With r²SCAN, we obtain for an In atom (bonded to 6 O; 2.29 Å from the defect) at an O vacancy holding one H (charge -1; as H on metal; the missing O was bonded to 1 In and 2 Ga; nearest metals Ga at 2.0 Å, Ga at 2.2 Å, In at 2.3 Å, In at 2.8 Å and In at 3.5 Å) in amorphous In-Ga oxide (In:Ga = 1:1) (remark: not checked against measurements; a learned potential made the glass; metals trap two of the electrons, and in HSE06 such forms are almost never as stable as charge +1; includes a lasting rearrangement of the glass; without the cell's charged background, about 0.2 eV higher per unit of positive charge; with the core hole its sign may differ) an initial-state In 1s binding-energy shift (relative to its element's mean in the defect-free film) of 0.29 eV and an initial-state In 1s binding-energy shift (relative to the same atom without the defect) of 0.24 eV.
Calculations on an In atom (with a share of the trapped electrons; neighbours O at 2.14, 2.16 and 2.16 Å; H at 2.01 Å; nearest metal Zn at 2.76 Å; 1.71 Å from the defect) at an O vacancy holding one H (charge -1; as H on metal; the missing O was bonded to 4 In; nearest metals In at 1.7 Å, In at 2.4 Å, In at 2.5 Å, In at 2.5 Å and Zn at 2.8 Å) in amorphous ternary oxide containing indium and zinc in a mole ratio of 2 to 1 with r²SCAN (remark: not checked against measurements; a learned potential made the glass; it may ionize in a larger cell; metals trap two of the electrons, and in HSE06 such forms are almost never as stable as charge +1; includes a lasting rearrangement of the glass; without the cell's charged background, about 0.2 eV higher per unit of positive charge; with the core hole its sign may differ) yield an initial-state In 1s binding-energy shift (relative to its element's mean in the defect-free film) of 0.27 eV and an initial-state In 1s binding-energy shift (relative to the same atom without the defect) of 0.51 eV.
Calculations on an In atom (bonded to 6 O; 3.52 Å from the defect) at interstitial H (charge +1; as a hydroxyl; nearest metals Zn at 2.4 Å, Zn at 2.5 Å, In at 2.6 Å, Ga at 2.6 Å and Ga at 2.8 Å) in amorphous oxide with a metal composition of In:Ga:Zn = 4:1:1 with r²SCAN (remark: not checked against measurements; a learned potential made the glass; without the cell's charged background, about 0.2 eV higher per unit of positive charge; with the core hole its sign may differ) yield an initial-state In 1s binding-energy shift (relative to its element's mean in the defect-free film) of 0.47 eV and an initial-state In 1s binding-energy shift (relative to the same atom without the defect) of 0.04 eV.
With r²SCAN, we obtain for an In atom (bonded to 6 O; 3.58 Å from the defect) at interstitial H (charge -1; as a hydroxyl; nearest metals In at 2.6 Å, In at 2.6 Å, Zn at 2.8 Å, In at 2.9 Å and Zn at 3.1 Å) in amorphous oxide with a metal composition of In:Ga:Zn = 2:1:2 (remark: not checked against measurements; a learned potential made the glass; it may ionize in a larger cell; metals trap two of the electrons, and in HSE06 such forms are almost never as stable as charge +1; without the cell's charged background, about 0.2 eV higher per unit of positive charge; with the core hole its sign may differ) an initial-state In 1s binding-energy shift (relative to its element's mean in the defect-free film) of 0.06 eV and an initial-state In 1s binding-energy shift (relative to the same atom without the defect) of 0.15 eV.